Simulation summary

[DFT (PBEsol)] SrGaAlTe4 (P4/nbm, no. 125) (remark: without LO-TO splitting): highest zone-center phonon frequency = 323 cm-1
[DFT (PBEsol)] BaV2O6 (C2/m) (remark: without LO-TO splitting): highest zone-center phonon frequency = 986 cm-1